With r²SCAN, we obtain for AgNi2SbTe4 (No. 121) a ρ of 6.341 g/cm³, a mean NN distance of 2.555 Å, an a-axis lattice constant of 6.009 Å, a unit cell dimension c of 12.44 Å and an avg. NN distance at the Ni site (4 neighbors) of 2.465 Å.